{"compound": "tetragonal SrLa2Ag", "space_group": "P4mm", "system": "(110)-oriented surface, film thickness 10.6 Å", "method": "HSE06", "density of electronic states g(E) within roughly 0.2 eV on either side of the Fermi level [states/eV per atom]": 0.907}
{"compound": "rhombohedral PtPd3Bi8", "space_group": "R-3", "system": "(0001)-oriented surface, film thickness 11.7 Å", "method": "PBEsol", "density of electronic states g(E) within roughly 0.2 eV on either side of the Fermi level [states/eV per atom]": 0.467}
{"compound": "orthorhombic Pd5Sn", "space_group": "Cmme", "system": "(110)-oriented surface, film thickness 6.8 Å", "method": "PBEsol", "density of electronic states g(E) within roughly 0.2 eV on either side of the Fermi level [states/eV per atom]": 1.044}
{"compound": "trigonal Ni2AuInSb", "space_group": "P3m1", "method": "HSE06", "density of electronic states g(E) within roughly 0.2 eV on either side of the Fermi level [states/eV per atom]": 0.276}
{"compound": "tetragonal FeCo2Pt5Ni2", "space_group": "P4/mmm", "system": "(110)-oriented surface, film thickness 7.6 Å", "method": "PBEsol", "density of electronic states g(E) within roughly 0.2 eV on either side of the Fermi level [states/eV per atom]": 1.333, "electron spin polarization in an energy window around E_F [%]": -48.27, "maximum local spin moment [μ_B]": 3.127}
{"compound": "Sc2ZrIn", "space_group": "I4/mmm", "method": "LDA", "density of electronic states g(E) within roughly 0.2 eV on either side of the Fermi level [states/eV per atom]": 1.345, "mean Fermi velocity ⟨v_F⟩ [10⁵ m/s]": 2.203}
{"compound": "Nb6FeAs2", "space_group": "P-62m", "system": "(10-10) surface, 18.3 Å film", "method": "r2SCAN", "density of electronic states g(E) within roughly 0.2 eV on either side of the Fermi level [states/eV per atom]": 0.705}
{"compound": "orthorhombic NbPt2", "space_group": "Immm", "system": "(110)-oriented surface, film thickness 11.4 Å", "method": "WC", "density of electronic states g(E) within roughly 0.2 eV on either side of the Fermi level [states/eV per atom]": 0.694}
{"compound": "Cr3GaC", "space_group": "Cmcm", "system": "(110) surface, 5.4 Å film", "method": "r2SCAN", "remark": "doubtful", "density of electronic states g(E) within roughly 0.2 eV on either side of the Fermi level [states/eV per atom]": 0.516, "electron spin polarization in an energy window around E_F [%]": 8.41, "maximum local spin moment [μ_B]": 2.569}
{"compound": "orthorhombic Y3GaSe2", "space_group": "Immm", "system": "(010)-oriented surface, film thickness 11.5 Å", "method": "r2SCAN", "density of electronic states g(E) within roughly 0.2 eV on either side of the Fermi level [states/eV per atom]": 0.277}
{"compound": "tetragonal FeRhCo2", "space_group": "I-4m2", "system": "(100)-oriented surface, film thickness 7.2 Å", "method": "r2SCAN", "density of electronic states g(E) within roughly 0.2 eV on either side of the Fermi level [states/eV per atom]": 0.759, "electron spin polarization in an energy window around E_F [%]": -61.14, "maximum local spin moment [μ_B]": 3.307}
{"compound": "tetragonal MgLaSn", "space_group": "I4/mmm", "system": "(100)-oriented surface, film thickness 6.8 Å", "method": "PBEsol", "remark": "doubtful", "density of electronic states g(E) within roughly 0.2 eV on either side of the Fermi level [states/eV per atom]": 0.955}